Simulation summary

compound, symmetry, method, remark, result
MgNiMnF6, P42nm, r²SCAN+U, the magnetic order is undecided, largest local moment 4.25 μB; saturation magnetic polarisation Js 0.00 T; min(E_non-FM) − EFM -11 meV per magnetic atom
Cs₂TlNiO₄, Cmc2₁, r²SCAN+U, -, largest local moment 1.87 μB; saturation magnetic polarisation Js 0.00 T; min(E_non-FM) − EFM -11 meV per magnetic atom
Fe3Cr8S16, C2/m, DFT (r2SCAN), -, largest local moment 3.66 μB; saturation magnetic polarisation Js 0.25 T; Fermi-level spin polarization magnitude 100 %; min(E_non-FM) − EFM -82 meV per magnetic atom
Cr₂NbWO₈, Cm, DFT (r2SCAN), -, largest local moment 2.34 μB; saturation magnetic polarisation Js 0.00 T; min(E_non-FM) − EFM -7 meV per magnetic atom